Calculated properties

compound, system, theory, remark, ¹⁷O NMR quadrupolar coupling parameter C_Q [MHz], quadrupolar asymmetry parameter η_Q
low-density a-InGaZnO₄ (ρ = 4.75 g/cm³), "O atom (bonded to 2 Ga and 1 Zn; 3.11 Å from the defect) at interstitial H (charge +1; as a hydroxyl; nearest metals Ga at 2.4 Å, Zn at 2.5 Å, Zn at 2.7 Å, Zn at 2.7 Å and Zn at 3.2 Å)", r²SCAN, such values missed their lab check; a learned potential made the glass, 4.70, 0.66